First-principles data

When tetragonal MgRu$_{2}$CoC (space group No. 123) is calculated with BLYP, the calculated bandgap is 0.00 eV.

We ran PET-OMat-S (machine-learned potential) on Cs2LaScCd2S6 (space group Amm2) (2 + 2 superlattice) and found that its volume per atom is 29.9 Å³/atom.

When Cs3RbSn4Bi2Sb2 (space group Pm) (2 + 2 superlattice) is calculated with MACE-MPA-0 (machine-learned potential), the volume per atom is 42.0 Å³/atom.

When HfTaTe2Se2 (space group Cm) is calculated with rVV10, the density of states within about 0.4 eV of the Fermi energy is 0.489 states/eV per atom.

We ran PBEsol on tetragonal CsAuS$_{2}$ (space group No. 127) and found that its volume per atom is 28.4 Å³/atom.

We ran r2SCAN on tetragonal ordered Mo$_{0.5}$W$_{0.5}$ (space group No. 129) (periodic 4/4 multilayer) and found that its calculated density is 14.73 g/cm³, its nearest-neighbor distance averaged over all atoms is 2.735 Å, its lattice constant a is 3.159 Å, its unit cell dimension c is 12.64 Å, its mean bond length at the W site for 8-fold coordination is 2.739 Å and its mean bond length at the Mo site for 8-fold coordination is 2.733 Å.

We ran HSE06 on MgCdAt4 (space group P2221) (2 + 2 superlattice) and found that its mean bond length at the Cd site for 4-fold coordination is 2.905 Å.

When rhombohedral ordered ScAs$_{0.5}$Sb$_{0.5}$ (space group No. 166) is calculated with r2SCAN, the density of states within about 0.4 eV of the Fermi energy is 0.169 states/eV per atom.

When rhombohedral Zr$_{3}$N (space group No. 167) is calculated with SevenNet-l3i5 (machine-learned potential), the polycrystalline shear modulus in the Voigt-Reuss-Hill approximation is 46.82 GPa, the modulus of elasticity (Hill average) is 126.0 GPa, the C$_{11}$ is 192.4 GPa, the C$_{12}$ is 96.65 GPa, the C$_{13}$ is 108.8 GPa and the C$_{33}$ is 214.4 GPa.

We ran vdW-DF-C09 on orthorhombic ordered Mg$_{0.25}$Cd$_{0.25}$Zn$_{0.5}$Se (space group No. 25) and found that its calculated bandgap is 1.34 eV.

We ran PBEsol on trigonal ordered Mg$_{0.5}$Zn$_{0.5}$S (space group No. 156) (periodic 2/2 multilayer) and found that its calculated bandgap is 2.44 eV.

When tetragonal CrFeSiGe (space group No. 123) (periodic 2/2 multilayer) is calculated with PBEsol, the volume per atom is 11.7 Å³/atom.

We ran PBEsol on tetragonal BaSnN$_{2}$ (space group No. 122) and found that its average electron effective mass is 0.28 mₑ.

When hexagonal Cr$_{3}$Sn (space group No. 194) is calculated with optB86b-vdW, the calculated bandgap is 0.00 eV.

When orthorhombic LaNi$_{2}$Pb (space group No. 51) is calculated with PET-OMat-S (machine-learned potential), the polycrystalline shear modulus in the Voigt-Reuss-Hill approximation is 21.64 GPa, the modulus of elasticity (Hill average) is 58.72 GPa, the highest zone-center phonon frequency of the computed cell is 233.1 cm⁻¹, the Hill-averaged Poisson ratio is 0.357, the longitudinal acoustic velocity (polycrystalline average) is 3.220 km s⁻¹ and the shear sound speed (polycrystalline) is 1.520 km s⁻¹.

We ran LDA on triclinic In$_{2}$H$_{2}$SeS (space group No. 1) (periodic 1/1 multilayer) (remark: doubtful: it relaxed to a cell whose proportions differ from the given one's by over 8%) and found that its volume per atom is 21.3 Å³/atom.